{"compound": "Mg2Mn3S2Te3", "space_group": "R3m", "method": "MACE-MPA-0 (machine-learned potential)", "G_Hill [GPa]": 13.56, "Hill-averaged Young's modulus [GPa]": 36.47, "C11 [GPa]": 61.23, "C12 [GPa]": 27.85, "C13 [GPa]": 25.79, "C33 [GPa]": 71.44}
{"compound": "Mg3La3IrPd2", "space_group": "P-62m", "method": "PET-OMat-S (machine-learned potential)", "G_Hill [GPa]": 21.14, "Hill-averaged Young's modulus [GPa]": 57.01, "C11 [GPa]": 83.56, "C12 [GPa]": 46.75, "C13 [GPa]": 54.71, "C33 [GPa]": 86.07}
{"compound": "Sc2TiLaO6", "space_group": "R3", "method": "MACE-MPA-0 (machine-learned potential)", "G_Hill [GPa]": 50.09, "Hill-averaged Young's modulus [GPa]": 133.7, "C11 [GPa]": 221.1, "C12 [GPa]": 120.5, "C13 [GPa]": 93.03, "C33 [GPa]": 173.0}
{"compound": "rock-salt CdO", "method": "DFT-r2SCAN", "G_Hill [GPa]": 52.12, "Hill-averaged Young's modulus [GPa]": 140.1, "C11 [GPa]": 220.2, "C12 [GPa]": 114.2, "C44 [GPa]": 51.55, "Poisson's ratio (Hill)": 0.344}
{"compound": "IrCo3CuAl3", "space_group": "P4mm", "method": "MACE-MPA-0 (machine-learned potential)", "G_Hill [GPa]": 70.11, "Hill-averaged Young's modulus [GPa]": 187.0, "C11 [GPa]": 218.3, "C12 [GPa]": 185.2, "C13 [GPa]": 144.1, "C33 [GPa]": 306.3}
{"compound": "Sb", "space_group": "C2/m", "experiment": "Sb (R-3m): shear modulus 20.6 GPa, Young's modulus 78 GPa (293 K)", "method": "HSE06+D3(BJ)", "G_Hill [GPa]": 30.99, "Hill-averaged Young's modulus [GPa]": 77.09}
{"compound": "BaAg2SnSi", "space_group": "I4mm", "method": "PET-OMat-S (machine-learned potential)", "G_Hill [GPa]": 26.36, "Hill-averaged Young's modulus [GPa]": 67.63, "C11 [GPa]": 87.44, "C12 [GPa]": 24.58, "C13 [GPa]": 41.23, "C33 [GPa]": 78.63}
{"compound": "FeRh2In", "space_group": "P4/mmm", "method": "PET-OMat-S (machine-learned potential)", "G_Hill [GPa]": 59.42, "Hill-averaged Young's modulus [GPa]": 159.7, "C11 [GPa]": 220.6, "C12 [GPa]": 146.3, "C13 [GPa]": 148.9, "C33 [GPa]": 202.0}